DFT results

DFT (r2SCAN) predicts that crystalline MoNi/amorphous ZrO2, interfacial oxygen 7 nm⁻² (remark: a learned potential made the glass) has a separated-electrode WF of 5.121 eV and an unrelaxed work of adhesion of 2.402 J/m².
DFT (r2SCAN) gives CuZr/amorphous HfO2 (remark: a learned potential made the glass) a separated-electrode WF of 3.363 eV and an unrelaxed work of adhesion of 3.662 J/m².
DFT (r2SCAN) gives crystalline Ti3Pt/amorphous ZrO2, interfacial oxygen 4.5 nm⁻² (remark: a learned potential made the glass) a separated-electrode WF of 4.303 eV and an unrelaxed work of adhesion of 4.360 J/m².
DFT (r2SCAN) predicts that crystalline Ti3ZrN4/amorphous HfO2, interfacial oxygen 4.5 nm⁻² (remark: a learned potential made the glass) has a separated-electrode WF of 5.810 eV.
DFT (r2SCAN) predicts that crystalline MoN/amorphous HfO2, interfacial oxygen 4.5 nm⁻² (remark: a learned potential made the glass) has a separated-electrode WF of 5.768 eV.
DFT (r2SCAN) gives Pb3Ti/amorphous Al2O3 (remark: a learned potential made the glass) a separated-electrode WF of 3.841 eV and an unrelaxed work of adhesion of 0.494 J/m².
DFT (r2SCAN) gives W3Pt on amorphous Al2O3 (remark: a learned potential made the glass) a separated-electrode WF of 4.543 eV and an unrelaxed work of adhesion of 2.277 J/m².
DFT (r2SCAN) gives crystalline Ti3HfN4/amorphous Al2O3, interfacial oxygen 2 nm⁻² (remark: a learned potential made the glass) a separated-electrode WF of 4.283 eV and an unrelaxed work of adhesion of 2.750 J/m².
DFT (r2SCAN) predicts that Re3Ru/amorphous ZrO2 (remark: a learned potential made the glass) has a separated-electrode WF of 4.466 eV and an unrelaxed work of adhesion of 2.607 J/m².
DFT (r2SCAN) predicts that crystalline Ti3TaN4/amorphous Al2O3, interfacial oxygen 4.5 nm⁻² (remark: a learned potential made the glass) has a separated-electrode WF of 5.989 eV.
DFT (r2SCAN) predicts that Co3In/amorphous Al2O3 (remark: a learned potential made the glass) has a separated-electrode WF of 4.246 eV and an unrelaxed work of adhesion of 0.636 J/m².
DFT (r2SCAN) predicts that largely disordered Tl3Ti/amorphous Al2O3 (remark: a learned potential made the glass) has a separated-electrode WF of 3.588 eV and an unrelaxed work of adhesion of 0.970 J/m².
DFT (r2SCAN) predicts that largely disordered Ir3Lu/amorphous ZrO2, interfacial oxygen 7 nm⁻² (remark: a learned potential made the glass) has a separated-electrode WF of 4.473 eV.
DFT (r2SCAN) predicts that crystalline Nb3Tc/amorphous Al2O3, interfacial oxygen 7 nm⁻² (remark: a learned potential made the glass) has a separated-electrode WF of 5.205 eV and an unrelaxed work of adhesion of 2.525 J/m².
DFT (r2SCAN) gives crystalline TaAlN2/amorphous HfO2, interfacial oxygen 7 nm⁻² (remark: a learned potential made the glass) a separated-electrode WF of 6.087 eV.
DFT (r2SCAN) predicts that crystalline AlV/amorphous HfO2, interfacial oxygen 4.5 nm⁻² (remark: a learned potential made the glass) has a separated-electrode WF of 4.552 eV and an unrelaxed work of adhesion of 2.734 J/m².
DFT (r2SCAN) gives Hf3Os/amorphous Al2O3 (remark: a learned potential made the glass) a separated-electrode WF of 3.389 eV and an unrelaxed work of adhesion of 3.513 J/m².
DFT (r2SCAN) predicts that crystalline WZn/amorphous HfO2 (remark: a learned potential made the glass) has a separated-electrode WF of 4.124 eV and an unrelaxed work of adhesion of 2.337 J/m².
DFT (r2SCAN) predicts that largely disordered Mg on amorphous HfSiO4 with 7 O/nm² between them (remark: a learned potential made the glass) has a separated-electrode WF of 3.481 eV.
DFT (r2SCAN) gives Y3Tl/amorphous HfSiO4 (remark: a learned potential made the glass) a separated-electrode WF of 2.864 eV.
DFT (r2SCAN) gives Mo3Pb/amorphous HfO2 (remark: a learned potential made the glass) a separated-electrode WF of 4.197 eV and an unrelaxed work of adhesion of 0.557 J/m².
DFT (r2SCAN) predicts that largely disordered BeZn/amorphous HfO2, interfacial oxygen 7 nm⁻² (remark: a learned potential made the glass) has a separated-electrode WF of 4.749 eV.
DFT (r2SCAN) predicts that crystalline Ni3Pd/amorphous HfO2, interfacial oxygen 2 nm⁻² (remark: a learned potential made the glass) has a separated-electrode WF of 5.412 eV and an unrelaxed work of adhesion of 1.858 J/m².
DFT (r2SCAN) gives crystalline MoWN2/amorphous Al2O3, interfacial oxygen 4.5 nm⁻² (remark: a learned potential made the glass) a separated-electrode WF of 5.716 eV.
DFT (r2SCAN) gives crystalline Mo3TiN4/amorphous HfO2, interfacial oxygen 2 nm⁻² (remark: a learned potential made the glass) a separated-electrode WF of 4.837 eV and an unrelaxed work of adhesion of 3.654 J/m².
DFT (r2SCAN) gives crystalline TaTiN2/amorphous HfSiO4 (remark: a learned potential made the glass) a separated-electrode WF of 5.073 eV and an unrelaxed work of adhesion of 0.493 J/m².
DFT (r2SCAN) predicts that crystalline Pt on amorphous ZrO2 (remark: a learned potential made the glass) has a separated-electrode WF of 5.743 eV and an unrelaxed work of adhesion of 1.398 J/m².
DFT (r2SCAN) predicts that Sr3Nb/amorphous HfO2 (remark: a learned potential made the glass) has a separated-electrode WF of 2.646 eV.
DFT (r2SCAN) predicts that crystalline TaC on amorphous Al2O3 with 7 O/nm² between them (remark: a learned potential made the glass) has a separated-electrode WF of 5.114 eV.
DFT (r2SCAN) gives crystalline Ru3Rh/amorphous ZrO2, interfacial oxygen 2 nm⁻² (remark: a learned potential made the glass) a separated-electrode WF of 5.429 eV and an unrelaxed work of adhesion of 1.578 J/m².
DFT (r2SCAN) predicts that crystalline MoZrN2/amorphous HfO2 (remark: a learned potential made the glass) has a separated-electrode WF of 2.815 eV and an unrelaxed work of adhesion of 2.456 J/m².
DFT (r2SCAN) predicts that crystalline Hf3Mo/amorphous HfO2, interfacial oxygen 4.5 nm⁻² (remark: a learned potential made the glass) has a separated-electrode WF of 4.110 eV and an unrelaxed work of adhesion of 3.605 J/m².